{"compound": "fluorite CaF2", "method": "r2SCAN with spin–orbit coupling", "energy separation of the spin-split valence bands [meV]": 0.00, "valence-band spin-splitting strength αv [eV Å]": 0.00, "spin-splitting energy ΔE (CB) [meV]": 0.00, "coefficient α of the linear-in-k spin splitting in the conduction band [eV Å]": 0.00}
{"compound": "CaAlPaO5", "space_group": "No. 15", "method": "r2SCAN with spin–orbit coupling", "energy separation of the spin-split valence bands [meV]": 0.00, "valence-band spin-splitting strength αv [eV Å]": 0.00, "spin-splitting energy ΔE (CB) [meV]": 0.00, "coefficient α of the linear-in-k spin splitting in the conduction band [eV Å]": 0.00}
{"compound": "Tl2Cd3F8", "space_group": "No. 12", "method": "r2SCAN with spin–orbit coupling", "energy separation of the spin-split valence bands [meV]": 0.00, "valence-band spin-splitting strength αv [eV Å]": 0.00, "spin-splitting energy ΔE (CB) [meV]": 0.00, "coefficient α of the linear-in-k spin splitting in the conduction band [eV Å]": 0.00}
{"compound": "SrO2", "space_group": "No. 62", "method": "r2SCAN with spin–orbit coupling", "energy separation of the spin-split valence bands [meV]": 0.00, "valence-band spin-splitting strength αv [eV Å]": 0.00, "spin-splitting energy ΔE (CB) [meV]": 0.00, "coefficient α of the linear-in-k spin splitting in the conduction band [eV Å]": 0.00}
{"compound": "Rb2NaReO4", "space_group": "No. 82", "method": "r2SCAN with spin–orbit coupling", "energy separation of the spin-split valence bands [meV]": 3, "spin-splitting energy ΔE (CB) [meV]": 14, "coefficient α of the linear-in-k spin splitting in the conduction band [eV Å]": 0.21}
{"compound": "LaAcPa2O8", "space_group": "No. 119", "method": "r2SCAN with spin–orbit coupling", "energy separation of the spin-split valence bands [meV]": 7, "spin-splitting energy ΔE (CB) [meV]": 2, "coefficient α of the linear-in-k spin splitting in the conduction band [eV Å]": 0.05}
{"compound": "C18H12ClN2O2Rh", "space_group": "P-1", "method": "r2SCAN with spin–orbit coupling", "energy separation of the spin-split valence bands [meV]": 0.00, "valence-band spin-splitting strength αv [eV Å]": 0.00, "spin-splitting energy ΔE (CB) [meV]": 0.00, "coefficient α of the linear-in-k spin splitting in the conduction band [eV Å]": 0.00}
{"compound": "CaBiS2Cl", "space_group": "No. 12", "method": "r2SCAN with spin–orbit coupling", "energy separation of the spin-split valence bands [meV]": 0.00, "valence-band spin-splitting strength αv [eV Å]": 0.00, "spin-splitting energy ΔE (CB) [meV]": 0.00, "coefficient α of the linear-in-k spin splitting in the conduction band [eV Å]": 0.00}
{"compound": "(H3O)Cl·H2O", "space_group": "No. 14", "method": "r2SCAN with spin–orbit coupling", "energy separation of the spin-split valence bands [meV]": 0.00, "valence-band spin-splitting strength αv [eV Å]": 0.00, "spin-splitting energy ΔE (CB) [meV]": 0.00, "coefficient α of the linear-in-k spin splitting in the conduction band [eV Å]": 0.00}
{"compound": "KBiSnI6", "space_group": "No. 149", "method": "r2SCAN with spin–orbit coupling", "energy separation of the spin-split valence bands [meV]": 68, "valence-band spin-splitting strength αv [eV Å]": 0.37, "spin-splitting energy ΔE (CB) [meV]": 35, "coefficient α of the linear-in-k spin splitting in the conduction band [eV Å]": 0.51}
{"compound": "Hf3Pt3As4", "space_group": "I-43d", "method": "r2SCAN with spin–orbit coupling", "energy separation of the spin-split valence bands [meV]": 110, "spin-splitting energy ΔE (CB) [meV]": 0.00}
{"compound": "Li2SrSiS4", "space_group": "No. 121", "method": "r2SCAN with spin–orbit coupling", "energy separation of the spin-split valence bands [meV]": 0.00, "spin-splitting energy ΔE (CB) [meV]": 0.00}